* NbWMo2Se8 [Imm2], neutral Mo-on-Se antisite (site 4 of 4), 24-atom cell: optB88-vdW density of states within about 0.4 eV of the Fermi level 0.183 states/eV per atom
* MgV2O4 [I41/amd], Au substituting for V, 1 in 8: PBEsol density of states within about 0.4 eV of the Fermi level 0.566 states/eV per atom, spin polarisation near the Fermi level -4.22 %, net spin moment of the cell 0.391 μB, largest spin moment on one atom 1.292 μB
* Pd6Sn2P [P31m]: HISS density of states within about 0.4 eV of the Fermi level 0.208 states/eV per atom
* PdGeTe [P213]: MS-PBEl density of states within about 0.4 eV of the Fermi level 0.317 states/eV per atom
* CaZnGa3 [#119], neutral Ga vacancy (5-fold site), 25-atom cell: HSE06 density of states within about 0.4 eV of the Fermi level 0.266 states/eV per atom
* Ta2Ni5 [#15]: HSE06 density of states within about 0.4 eV of the Fermi level 0.574 states/eV per atom
* PtIn2 [#225], substitutional Ru impurity at the In site, 1 in 16: TM density of states within about 0.4 eV of the Fermi level 0.430 states/eV per atom
* Mg6Pd5Sn [#12], neutral Pd vacancy (site 3 of 3), 24-atom cell: LDA density of states within about 0.4 eV of the Fermi level 0.346 states/eV per atom
* RhPdCuAl [#216], neutral Al-on-Rh antisite defect, 32-atom cell: HSE06 density of states within about 0.4 eV of the Fermi level 0.211 states/eV per atom
* TaWGe2Si2 [#123]: r2SCAN density of states within about 0.4 eV of the Fermi level 0.226 states/eV per atom
* MnFe3Si4 [#146]: v2-sregTM density of states within about 0.4 eV of the Fermi level 0.654 states/eV per atom, spin polarisation near the Fermi level -25.79 %, largest spin moment on one atom 0.785 μB
* Sn2Ge3 [#5], substitutional In impurity at the Sn site (next to 2 Ge and 2 Sn), 1 in 12: HSE12s density of states within about 0.4 eV of the Fermi level 0.154 states/eV per atom
* PtNi2CuAl4 [#47], neutral Al-on-Cu antisite defect, 32-atom cell: HSE06 density of states within about 0.4 eV of the Fermi level 0.218 states/eV per atom
* CoAu2In2 [#156], substitutional Ga impurity at the Au site (11-fold site), 1 in 12: PBEsol density of states within about 0.4 eV of the Fermi level 0.737 states/eV per atom, largest spin moment on one atom 1.049 μB
* VRh2Ga [#123], neutral vanadium-on-Ga antisite defect, 32-atom cell: HSE06 density of states within about 0.4 eV of the Fermi level 0.485 states/eV per atom
* Sr2Pt4Ga3Bi [#21], neutral Bi-on-Ga antisite defect (5-fold site), 30-atom cell: r2SCAN density of states within about 0.4 eV of the Fermi level 0.411 states/eV per atom